Computed values

PET-OMAD-S (machine-learned potential) gives NbSi3CGe3 in Amm2 a volume per atom of 15.4 Å³/atom. r2SCAN+rVV10 gives MoNi in P4/mmm a volume per atom of 12.8 Å³/atom. hybrid DFT (HSE06) gives Ga2InAg3Pd3Pt3 in Cmm2 a volume per atom of 15.9 Å³/atom. r2SCAN-L gives PtAgMg2Sb2 in P-4m2 a volume per atom of 22.1 Å³/atom. DFT (PBEsol) gives lead disulfide (PbS2) in I4/mcm a volume per atom of 22.9 Å³/atom. PET-OMAD-S+D3(BJ) (machine-learned potential) predicts that SnHf2S2Se4 in P3m1 (under biaxial strain of +1.5% in the (0001) plane) has a volume per atom of 22.6 Å³/atom. DFT (LDA) gives Al4YSr in I-4m2 a volume per atom of 23.4 Å³/atom. DFT (PBEsol) predicts that Al2In3N2P3 in R3m (+1.2% axial strain in the [1-100] direction) has a volume per atom of 19.2 Å³/atom. hybrid DFT (HSE06) gives Cu2CaP2 in I4/mmm a volume per atom of 15.8 Å³/atom. optB86b-vdW gives Ag2PtHf in I4/mmm a volume per atom of 17.2 Å³/atom. r2SCAN+D3(BJ) predicts that zirconium disulphide (ZrS2) in P63mc (+2% axial strain in the [11-20] direction) has a volume per atom of 23.3 Å³/atom. optPBE-vdW gives PbGaS in R-3m a volume per atom of 26.7 Å³/atom. DFT (PBEsol) gives LiZnH3 in R-3c a volume per atom of 9.2 Å³/atom. hybrid DFT (HSE06) predicts that Al4N2PAs in Cm has a volume per atom of 15.4 Å³/atom. HISS predicts that SnCdPb2Se4 in P2/m has a volume per atom of 26.9 Å³/atom. hybrid DFT (HSE06) gives GaAl4Sb3As2 in R3m a volume per atom of 26.8 Å³/atom.